{"formula": "Al2TaNbO8", "sg": "Pnc2", "case": "Hf_Ta, 1 in 4", "xc": "r2SCAN meta-GGA", "lattice parameter along the a axis [Å]": 4.777, "unit-cell edge length b [Å]": 4.493, "lattice constant c [Å]": 11.32, "average nearest-neighbor distance at the 6-coordinate dopant site [Å]": 2.082, "lattice volume change on a per-atom basis [%]": 1.012}
{"formula": "W2Mo2TeS3Se4", "sg": "Pm", "xc": "revTPSS", "remark": "doubtful: it includes the strain energy of another functional's geometry", "mixing energy relative to WMoS2Se2 and WMoTe2Se2 in the Pm structure [meV/atom]": 9.355}
{"formula": "MgZn5O6", "sg": "P2", "case": "Cl_O (next to 4 Zn), 1 in 12", "xc": "r2SCAN meta-GGA", "lattice parameter along the a axis [Å]": 4.649, "unit-cell edge length b [Å]": 4.654, "lattice constant c [Å]": 7.352, "average nearest-neighbor distance at the 4-coordinate dopant site [Å]": 2.377, "lattice volume change on a per-atom basis [%]": 5.971}
{"formula": "PtCoFe6", "sg": "R-3m", "case": "V_Fe^0 (next to 3 Co, 10 Fe and 1 Pt), 32-atom cell, from the pure elements", "xc": "r2SCAN meta-GGA", "remark": "doubtful: it includes the strain energy of another functional's geometry", "defect formation enthalpy ΔH_f [eV]": 2.4}
{"formula": "Hf3S4Se2", "sg": "P-3m1", "case": "V_S^0 (site 2 of 2), 36-atom cell", "xc": "AM05", "remark": "doubtful: the moment doesn't fit the electron count, so bands are partly filled on this k-mesh", "M_tot per cell [Bohr magnetons]": 1.218, "highest spin moment of any atom [Bohr magnetons]": 0.292}
{"formula": "GeSnO4(010) surface", "sg": "Cmmm", "case": "13.1 Å film", "xc": "DFT (PBEsol)", "surface formation energy [J/m²]": 1.1}
{"formula": "HfZrO4", "sg": "Pmmn", "xc": "PBE0@PBE", "theoretical smallest direct gap [eV]": 7.024}
{"formula": "FeCu3(110) surface", "sg": "P4/mmm", "case": "5.4 Å film", "xc": "DFT (PBE)", "surface formation energy [J/m²]": 1.7}
{"formula": "In2S3(0001) surface", "sg": "R-3c", "case": "6.0 Å film", "xc": "DFT (PBE)", "average nearest-neighbor distance [Å]": 2.472, "extent of the slab's atomic coordinates along the surface normal [Å]": 3.262, "shortest interatomic contact [Å]": 2.425}
{"formula": "Na2Zn2S3(010) surface", "sg": "P21/c", "case": "10.6 Å film", "xc": "DFT (PBE)", "electron affinity χ [eV]": 2.6}
{"formula": "GeSb2Te4", "sg": "R-3m", "xc": "DFT (PBEsol)", "V/N [Å^3/atom]": 29}
{"formula": "Si2CGe", "sg": "P3m1", "case": "As_Ge, 1 in 9", "xc": "DFT-LDA", "remark": "doubtful: it includes the strain energy of another functional's geometry", "substitutional energy [eV]": 0.1}
{"formula": "LaSbTe(100) surface", "sg": "P4/nmm", "case": "11.1 Å film", "xc": "PW91", "theoretical energy gap [eV]": 0.0}
{"formula": "KNa3Te2O6", "sg": "P-3", "xc": "DFT-LDA", "directionally averaged hole effective mass (harmonic mean) [m₀]": 1.663}
{"formula": "MoP", "sg": "P3m1", "xc": "DFT-LDA", "DOS within ~0.4 eV of E_F [states/eV per atom]": 0.413}
{"formula": "CsCl-type LaHg", "sg": "Pm-3m", "case": "neutral Hg vacancy, 32-atom cell, Hg-rich", "xc": "PET-MAD-S 1.6 (machine-learned potential)", "defect formation enthalpy ΔH_f [eV]": 1.6}
{"formula": "D023 HfAl3(100) surface", "case": "3.9 Å film", "xc": "DFT-LDA", "DOS within ~0.2 eV of E_F [states/eV per atom]": 0.579}
{"formula": "Li2AgSb", "sg": "Cmcm", "xc": "PET-OMat-S (machine-learned potential)", "lowest optical phonon frequency at Γ (imaginary shown as negative) [cm-1]": 27.93}
{"formula": "Co6Pd(100) surface", "sg": "C2/m", "case": "4.2 Å film", "xc": "vdW-DF-C09", "magnetic moment [μ_B/atom]": 1.6}
{"formula": "TiNbAl6", "sg": "C2/m", "case": "(010) surface, 9.6 Å film", "xc": "DFT (PBE)", "surface formation energy [J/m²]": 1.9}
{"formula": "Hf2Si2PI", "sg": "P4mm", "case": "V_Hf^0 (next to 4 I and 4 Si), 24-atom cell, from the pure elements", "xc": "PET-OMat-S (machine-learned potential)", "defect formation enthalpy ΔH_f [eV]": 1.6}
{"formula": "CuAl(110) surface", "sg": "P4/mmm", "case": "8.2 Å film", "xc": "PET-OMat-S (machine-learned potential)", "surface formation energy [J/m²]": 1.2}
{"formula": "AgCdSb3", "sg": "I4mm", "case": "two-dimensional (2D) nanosheet, 2 layers", "xc": "r2SCAN+SOC", "DOS within ~0.2 eV of E_F [states/eV per atom]": 0.391}
{"formula": "CsRb3Na2O6", "sg": "Pmm2", "xc": "MACE-MPA-0 (machine-learned potential)", "remark": "doubtful: the cell and its end members may not have kept one structure", "mixing energy relative to CsRbO2 and RbNaO2 in the Pmmn structure [meV/atom]": 22.22}
{"formula": "In6Al(100) surface", "sg": "C2/m", "case": "5.8 Å film", "xc": "DFT (PBE)", "DOS within ~0.2 eV of E_F [states/eV per atom]": 0.527}
{"formula": "Hf2ZrSe6", "sg": "C2/m", "case": "two-dimensional (2D) nanosheet, 1 layer", "xc": "PBE+D3(BJ)", "electron affinity χ [eV]": 5.0}
{"formula": "MoS2", "case": "Br_S in a sheet, 1 in 24", "xc": "DFT (PBE)", "remark": "doubtful", "M_tot per cell [Bohr magnetons]": 0.929}
{"formula": "alpha-Zr", "sg": "P63/mmc", "case": "H_i^0, 36-atom cell", "xc": "DFT (PBEsol)", "DOS within ~0.4 eV of E_F [states/eV per atom]": 1.095}
{"formula": "Ga2Al3As5", "sg": "Cm", "case": "(11-20) surface, 4.0 Å film", "xc": "HSE06 hybrid DFT", "theoretical energy gap [eV]": 2.5}
{"formula": "HfSnSe4", "sg": "I41/a", "case": "(001) surface, 3.4 Å film", "xc": "DFT (PBEsol)", "remark": "doubtful", "DOS within ~0.2 eV of E_F [states/eV per atom]": 0.588}
{"formula": "TiMo(100) surface", "sg": "Cmmm", "case": "11.1 Å film", "xc": "DFT (PBE)", "surface formation energy [J/m²]": 2.4}
{"formula": "Sn3GeO8", "sg": "P2/m", "xc": "WC", "remark": "doubtful: it includes the strain energy of another functional's geometry", "E_form [eV/atom]": -1.7}